With r2SCAN+D3(BJ), we obtain for NbMoS4 (P-3m1) (+0.8% biaxial strain in the (0001) plane) a strain normal to the (0001) plane of -0.262 %.
With PET-MAD-S 1.6+D3(BJ) (machine-learned potential), we obtain for GaAlP2 (R3m) a volume of 20 Å³ per atom.
With DFT (PBE), we obtain for CaMgRb2F6 (Fm-3m) (uniaxial strain ε = +0.5% along [001]) an energy relative to the unstrained cell of 0.028 meV/atom and a uniaxial stress, positive in tension of 0.440 GPa.
With DFT-LDA, we obtain for W3MoSe3Te5 (Pm) a volume of 23 Å³ per atom.
With DFT (PBEsol), we obtain for V2Ir3Cu3 (P-4m2) (at 15 gigapascals) a lattice constant a of 3.614 Å, a lattice constant c of 7.446 Å, a density of 14.84 g/cm³, a mean distance to the nearest neighbour of 2.545 Å, a shortest distance from V to its first shell of neighbours of 2.533 Å and a longest distance from V to its first shell of neighbours of 2.657 Å.
With PET-OMAD-S (machine-learned potential), we obtain for KLi3H8N4 (I-4) a shear modulus (Hill average) of 6.44 GPa, a Young's modulus (Hill average) of 17.25 GPa, an elastic constant C11 of 34.49 GPa, an elastic constant C12 of 9.04 GPa, an elastic constant C13 of 7.04 GPa and an elastic constant C33 of 46.31 GPa.
With MS2, we obtain for LaH2F (P6/mmm) (uniaxial strain ε = +2% along [11-20]) a volume of 18 Å³ per atom.
With DFT (r2SCAN), we obtain for CoRu (P4/mmm) (remark: doubtful) a formation energy of 0.2 eV per atom.
Measurements on KCl (Fm-3m) at ambient pressure find a band gap of 8.4 eV (direct). With GW (G0W0 from LDA), we obtain for rock-salt KCl (Fm-3m) (at 2 GPa) a calculated band gap of 8.4 eV.
Calculations on MnFeNi4O8 (F-43m) with PBE+U yield a volume of 11 Å³ per atom.
Calculations on LiTiV2O6 (Cm) (-2.4% biaxial strain in the (100) plane) with PET-OMat-S (machine-learned potential) yield an energy relative to the unstrained cell of 5.785 meV/atom and a mean in-plane stress, positive in tension of -3.670 GPa.
With DFT (PBE), we obtain for Ta3Fe2Ge (Fd-3m) a magnetic moment of 0.2 μB per atom.